Calculations on V6Ni4Ca5O24 (space group I4122, No. 98) with r²SCAN+U+rVV10 yield a calculated direct gap Eg^dir of 3.11 eV.

With r²SCAN+rVV10, against HSE06's band edges, we obtain for interstitial H in AgHgSI (space group P212121) a defect donor level below the conduction band edge of 1.25 eV, an energy of the defect's acceptor level (E_VBM = 0) of 1.50 eV and an energy separation between the deepest defect level and the nearest band edge of 1.22 eV.

With the study of doping limits (r²SCAN, against HSE06's band edges), we obtain for GaGe2P (space group R3m) a p-type Fermi level limit above Ev of -0.59 eV.

With r²SCAN+rVV10, we obtain for Cu2Sr8Li2NaSi4Cl5 (space group P2/m, No. 10) an enthalpy of formation of -1.25 eV/atom.